Crystal, Symmetry, Case, Method, B0 [GPa]
SrV2O6, "Pnma, No. 62", -, r2SCAN+U, 84
Cu2Nb4O11, "Cc, No. 9", -, r²SCAN, 165
Nb3As, "P4_2/n, No. 86", -, r²SCAN, 192
tsumoite (BiTe), -, -, r2SCAN+D4, 29
K2Zn5As4, "Cmcm, No. 63", -, r2SCAN+rVV10, 53
Sc3Co4P4, "Immm, No. 71", -, r²SCAN, 163
LuNi4P2, "P4_2/mnm, No. 136", -, r²SCAN, 189
Y2TiNi3, "R-3m, No. 166", -, r²SCAN, 108
LaNi4Zn8, "I4/mmm, No. 139", -, r²SCAN, 117
BaLa2O2, I4/mmm, -, GGA-PBEsol, 22
Pr3NiSn7, "Amm2, No. 38", -, r²SCAN, 66
BaMn2Ru4O11, "C2/c, No. 15", -, r²SCAN, 177
YAsTe, Pnma, -, r²SCAN, 68
MgPt2Ge, "Cmcm, No. 63", -, r2SCAN+rVV10, 151
ZrNi3Ge2, Pnma, -, r²SCAN, 158
CeHf7O16, "P-1, No. 2", -, r²SCAN, 207
Fe3GaN, R-3m, -, r²SCAN, 163
TaMoTe4, Pmn21, -, r2SCAN+rVV10, 48
ordered Hf0.5Zr0.5C, "R-3m, No. 166", -, r²SCAN, 238
TiMo6Ru, P4/mmm, -, r²SCAN, 243
RbCuZrS3, "Cmcm, No. 63", ISPIN = 1, r²SCAN, 43
Li5Cu2Fe5O12, C2, -, r2SCAN+U+rVV10, 141
La5Si2Bi2, "Cmce, No. 64", -, r2SCAN+rVV10, 57
Ti2MnFe3, "P6_3/mmc, No. 194", -, r²SCAN, 124